Computed values

| Formula | Case | Functional | Remark | Initial-state contribution to the O 1s binding energy shift from the average over O atoms in the defect-free film [eV] | Initial-state ΔBE(O 1s) vs. the same atom without the defect [eV] |
|---|---|---|---|---|---|
| amorphous InGaZnO4 with a low mass density of 5.53 g cm⁻³ | O atom (bonded to 2 In and 1 Zn; 3.09 Å from the defect) at an O vacancy (charge 0; the missing O was bonded to 3 In and 1 Zn; nearest metals In at 1.7 Å, Zn at 2.0 Å, In at 2.5 Å, In at 2.9 Å and In at 2.9 Å) | DFT (r2SCAN) | not checked against measurements; a learned potential made the glass; with the core hole its sign may differ | 0.11 | 0.30 |